Calculated properties

Q: What does harmonic transition-state theory on optB88-vdW//rev-vdW-DF2 give for Ta(CH₃)₂(ads) → Ta(CH₃)(ads) + CH₃(ads) on TaSi₂(101̄2) with Si termination (remark: the same calculation in rev-vdW-DF2 missed its lab check on barriers)?
A: The log10(k_f/s⁻¹) at 200 °C is 10.3, the log10(k_f/s⁻¹) at 300 °C is 10.7, the log10(k_f/s⁻¹) at 400 °C is 11.0 and the 300 °C reverse rate constant per site at unit coverages, log10(k/s⁻¹) is 6.4.

Task: estimate the HSE06 hybrid DFT result for a N–N defect pair (NO–NO) in baddeleyite-type HfO₂ (charge -1, spin 1/2, on the O site with 4 Hf at a mean 2.20 Å and the O site with 4 Hf at a mean 2.20 Å, about Ci symmetry, nucleus: N with 4 Hf at 2.11 to 2.25 Å, part of the defect and with the most spin, mean of 2 alike) (remark: this charge is never the stable one).
Answer: local p-channel spin population (PAW-sphere projection) 0.287 electrons

Task: estimate the r2SCAN+rVV10 result for hydroxylated anatase TiO₂(001) with 4.7 terminal OH/nm² after adsorption of 4.7 HF/nm² (1.28 nm² supercell) (remark: a rebuilt layer, which a real surface needn't reach; from a provisional projection).
Answer: initial mean ICOHP of intact O–Ti backbonds, surface O later bonded to 1 added H -6.41 eV and post-modification mean ICOHP of surviving back bonds to Ti at surface O bonded to 1 added H -5.82 eV

Q: What does PBE0-D3(BJ)//ωB97X-D3(BJ) give for gaseous BH(NH3) (name: amminehydridoboron) (remark: not checked against measurements; the ion is at best metastable)?
A: The vertical detachment energy (VDE) of the anion as a loosely bound fragment complex is 0.68 eV.

Q: What does r2SCAN-D4/SMD//B3LYP-D4 give for the aqueous cleavage of the Zn-O bond of Zn(OH)(H2O)2-OSn(OH)3 (a cluster model of an oxide of In, Ga, Zn or Sn, such as IGZO or ITO) by oxalic acid (3 further explicit waters, etchant at 1 mol/L, a path on which the metal first binds the new group) (remark: this method missed its lab check; the vibrations don't confirm a saddle; includes the metal's uptake of water; the metal may hold too few waters; forms with a further bridge, which can be much lower, were left out)?
A: The ΔG_TS2 relative to the free reactants (Zn-O bond forming, T = 25 °C) is -103.1 kJ mol⁻¹.

Q: What does LAK on r2SCAN geometries give for an O atom (bonded to 1 Ga and 3 Zn at 1.87 to 2.18 Å) in a-InGaZnO (In:Ga:Zn = 1:1:2) (defect-free quenched configuration #4) (remark: such values missed their lab check; a learned potential made the glass; the sign means little, as η is near 1)?
A: The ¹⁷O C_Q is -3.41 MHz.

Q: What does r2SCAN+rVV10 give for the reaction Si2H6(g) → Si2H5* + H* (dissociative adsorption) at the two atoms of one dimer (bare Ge and bare Ge) on clean Si(001)-2×1 (2.36 nm² cell)?
A: The difference in zero-point energy between the transition state and the adsorbed state is -0.03 eV, the zero-point energy correction to the transition-state energy relative to the separated reactants is -0.01 eV, the ZPE correction to the adsorption energy of the unreacted adsorbed state is 0.02 eV and the zero-point correction to ΔE_rxn, from the separated reactants to the product is 0.02 eV.

Task: estimate the ωB97M-V//ωB97X-D3(BJ) result for gaseous Ti(SiCl3)Cl3 (name: trichloro(trichlorosilyl)titanium).
Answer: energy of the rearranged cation relative to the cation at the neutral geometry -2.53 eV and anion relaxation energy (E_relaxed − E_neutral geometry) -0.65 eV

Task: estimate the PBE0-D3(BJ)//ωB97X-D3(BJ) result for the reaction OsBr₄(g) + e⁻ → OsBr₃⁻(g) + Br(g) (remark: not checked against measurements; a ground state's spin is unsure).
Answer: thermodynamic threshold (T = 0 K) -0.36 eV

Task: estimate the DFT (PBEsol) result for Dy-doped rutile TiO₂ with 2 Dy replacing Ti and 1 O vacancy per 12 formula units (space group P1, lowest-energy configuration sampled, fully relaxed at zero pressure, a ≤ b in the parent rutile frame) (remark: not checked against measurements; the rutile cell is partly reconstructed; the rutile cell can't hold a distortion that may lower it; the cell is polar, so this may be a frozen ferroelectric's response; undoped rutile TiO2 comes out much too soft; includes local shifts around the defects).
Answer: P_ionic from formal oxidation states 9.6 μC/cm²

Task: estimate the r2SCAN+rVV10 result for the etch step (*Si)3SiCl + H2O(g) → (*Si)2SiCl(OH) + *SiH (H2O breaking the Si-Si back bond) on Si(111) surface with each topmost Si atom bonded to one H atom (cell area 1.15 nm²) (remark: not checked against measurements).
Answer: reactant adsorption energy (negative if bound) -0.16 eV and E(product) − E(separated reactants) 0.06 eV

Task: estimate the r2SCAN-D4//PBE0-D3(BJ) result for the gas-phase reaction AlH3(NHMe2) → AlH3 + HNMe2 (remark: this method missed its lab check).
Answer: bond dissociation enthalpy at 298 K 139.4 kJ mol⁻¹

Task: estimate the one-shot HSE06 on r2SCAN+rVV10 orbitals and geometries result for an isolated slab with 8 metal-atom layers built from bulk ferroelectric Pca21 ZrO₂ in the (011) orientation (polar along c, peroxide formed by adding 3 O to each face of the 38 Å² cell) (remark: not checked against measurements; the k-mesh can miss a band edge).
Answer: IP of the P+ surface 7.78 eV, ionization energy (IE) at the face with negative polarization charge 8.60 eV, electron affinity (EA) on the face with positive polarisation charge 3.48 eV, P− surface electron affinity 4.30 eV and computed band gap E_g (counting any surface states) 4.3 eV

Task: estimate the PBEsol ΔSCF on r2SCAN+rVV10 geometries result for a Si atom (in H5NSi3; bonded to H and N, and to 3 Co of the surface) of reacted trisilylamine (split into H8NSi3 (on Co) and H (on Co)) on pristine Co(0001) (adsorbate coverage of 1.19 per nm²) (remark: its lab check passed, but had no case like this; other products may be lower).
Answer: Si 2p3/2 core-electron binding energy (CEBE) from E_F on a scale anchored to one measured line 100.39 eV

Q: What does ωB97M-V//ωB97X-D3(BJ) give for the gas-phase reaction MoOF4 + HOSiH2OSiH2OH → MoO(OSiH2OSiH2OH)F3 + HF (second reactant: a molecular model of a pair of neighbouring silanols; surface modeled: silica) (remark: not checked against measurements; a proton relay through the neighboring OH wasn't searched, and can be far lower)?
A: The singlet TS enthalpy relative to isolated reactants (T = 298 K) is -1.1 kJ mol⁻¹.

Q: What does ωB97X-D3(BJ) give for gaseous SiCl2(OMe) (name: dichloro(methoxo)silicon)?
A: The net Hirshfeld charge on the Si atom is 0.34 e, the minimum Hirshfeld charge on a single Cl atom is -0.12 e, the max. Hirshfeld charge on one Cl atom is -0.11 e, the total Hirshfeld charge of the OCH₃ ligand is -0.12 e, the integrated spin density on the Si atom (Hirshfeld partitioning) is 0.67 and the minimum Hirshfeld atomic spin population ρ_s(Cl) is 0.11.

Task: estimate the DFT (PBEsol) result for Mg segregated at the Σ5 (310)[001] symmetric tilt grain boundary in fcc Cu (one solute per 0.81 nm² of boundary area) (remark: the same calculation in r2SCAN missed its lab check).
Answer: impurity segregation energy from substitutional solution in bulk copper, energetically most favourable site (negative if bound) -0.96 eV

Q: What does HSE06 on r2SCAN geometries give for a Zn atom (bonded to 4 O; 2.90 Å from the defect) at an O vacancy (charge +2; the missing O was bonded to 1 In and 2 Ga; nearest metals In at 2.3 Å, Ga at 2.5 Å, Zn at 2.9 Å, Ga at 3.1 Å and Ga at 3.5 Å) in amorphous InGaZnO₄ with a low mass density of 5.53 g cm⁻³ (remark: such values missed their lab check; a learned potential made the glass)?
A: The ⁶⁷Zn C_Q is -11.5 MHz.

Q: What does rev-vdW-DF2 give for the loss of one H atom from adsorbed AlH(CH₃)₂ to the Al/Ni-terminated NiAl(110) surface, leaving Al(CH₃)₂* and H* (remark: this method puts whole depositions too far uphill)?
A: The ΔE of reaction with adsorbates at infinite separation is -0.10 eV.

Q: What does RPBE//rev-vdW-DF2 give for P(CH3)2 adsorbed on Al-terminated θ-CuAl2(001) (remark: the same calculation in rev-vdW-DF2 missed its lab check)?
A: The E_form (ref. CH₄(g), PH₃(g), H₂(g)) is 0.52 eV.

Q: What does HSE06 hybrid DFT give for an unsaturated bond on Si coordinated by three O atoms close to where nitrided SiO₂ meets the Si(110) surface (within non-crystalline SiO₂, 6.1 Å from interface no. 1) (remark: one site in one model; shallow levels aren't counted)?
A: The stable defect charge at E_F − E_V = 0, with E_V that of Si is 1 e and the stable charge state at the Si CBM is 0.00 e.

Q: What does PBEsol at r2SCAN's lattice give for B on C's site next to O on C's site in 4H-SiC (P63mc) (4H polytype, charge +1, Cs symmetry, local vibrational mode: the only one, mainly a stretch of Si-B) (remark: may lie within the host's longitudinal optical band)?
A: The harmonic wavenumber is 959 cm^-1.

Task: estimate the r2SCAN ΔSCF result for the mean line of the regular Al atoms 3 to 5.5 Å from the metal in the amorphous Al2O3 in a stack of amorphous Al₂O₃ capacitor with TaN(001) electrodes and 4.8 excess O atoms per nm² (remark: one small model of the interface; the stack has a lower, rebuilt form; the oxide's binding energies are probably too high).
Answer: BE(Al 2p) from the Fermi level after calibration against a single measured line 75.40 eV

Task: estimate the r2SCAN+rVV10 with HSE06 band edges result for In-site Mg (MgIn) in zinc-blende InAs (remark: this method missed its lab check).
Answer: maximum stable charge state 0.00 e and minimum stable charge state -1 e

Q: What does DFT (PBEsol) give for polar orthorhombic (Pca21) Hf₀.₅Zr₀.₅O₂ with Gd on 12.5% of the cation sites and compensating vacancies on 3.12% of the O sites (ε_biax = +2%, (111) film, one Hf₁₄Zr₁₄Gd₄O₆₂ SQS, monodomain, axes: 1 long, 3 along P (P = 0 in fluorite)) (remark: not checked against measurements; the polar phase is strongly distorted)?
A: The elastic stiffness constant C11 is 264 GPa, the elastic stiffness constant C22 is 349 GPa, the elastic stiffness constant C33 is 355 GPa, the elastic stiffness constant C23 is 118 GPa, the elastic stiffness constant C13 is 84 GPa and the elastic stiffness constant C12 is 105 GPa.

Task: estimate the ωB97M-V/SMD//B3LYP-D4 result for the second transition state in the aqueous cleavage of the Si-O bond of SiF3-OSi(NH2)3 (a cluster model of silicon oxynitride) by water (helped by H3PO4) (3 further explicit waters, etchant at 1 mol/L, associative path; at this point: Si-O forms).
Answer: Wiberg bond order between the central Si and the leaving O 0.65, IAO net charge q(Si) of the central atom 2.03 e, intrinsic atomic orbital (IAO) charge of the departing oxygen -1.02 e and Wiberg bond order of the Si–O bond being formed 0.04

Task: estimate the ωB97M-V//ωB97X-D3(BJ) result for the Rh(CO)₂ + F channel of gas-phase RhF(CO)₂ dissociation (remark: not checked against measurements).
Answer: energy required to break the bond at T = 0 K 4.39 eV

Task: estimate the PBE0-D3(BJ)//ωB97X-D3(BJ) result for the GeF₃(NH₃)⁺ + F + 2e⁻ channel in electron ionization of gaseous GeF₄(NH₃) (remark: not checked against measurements).
Answer: thermodynamic threshold (T = 0 K) 12.15 eV

Task: estimate the r2SCAN meta-GGA result for an In dangling bond (back-bonded to two P and one O) near the HfO₂/In-terminated InP(001) interface (0.9 Å into the InP from interface 2, the lower cation-terminated (001) face of InP against HfO2, total charge +1, reaction: In-H + H in a bond of the channel → bare In + H2) (remark: one path at one site in one model; the bonds that change differ from those named; the reactants have a lower arrangement; not checked against measurements).
Answer: activation barrier in the forward direction 0.37 eV

Q: What does ωB97X-D3(BJ) give for gaseous Zr(OSiH2OSiH2OH)(N(CH3)2)3 (remark: a species has a lower, rearranged form)?
A: The molecular dipole moment is 4.24 D.

Q: What does RPBE + transition-state theory with r2SCAN vibrations give for HfAl (Cmcm) (0.2 at.% excess Hf) (remark: the same calculation in r2SCAN missed its lab check on diffusion in compounds; a lower path may exist)?
A: The local Arrhenius slope −k_B ∂ln D/∂(1/T) at 300 °C for net-transport, non-tracer D of whole formula units along b is 5.05 eV, the common logarithm of the b-axis net-transport diffusivity (not the tracer value) of whole formula units in cm²/s at 100 °C is -66.8, the common logarithm of the b-axis net-transport diffusivity (not the tracer value) of whole formula units in cm²/s at 300 °C is -43.0 and the common logarithm of the b-axis net-transport diffusivity (not the tracer value) of whole formula units in cm²/s at 400 °C is -36.4.

Q: What does RPBE//rev-vdW-DF2 give for the reaction 7/6 [Al(N(CH3)2)3]2(g) + TiBr4(g) → TiAl(s) + 4/3 AlBr3(g) + 7/2 HN(CH3)2(g) + 7/2 CH3NCH2(g) (remark: this method missed its lab check, putting depositions too far uphill)?
A: The reaction energy without zero-point or thermal corrections is 5.29 eV, the reaction free energy at 200 °C with each gas at 1 bar is -0.17 eV, the reaction free energy at 300 °C with each gas at 1 bar is -1.21 eV and the reaction free energy at 400 °C with each gas at 1 bar is -2.25 eV.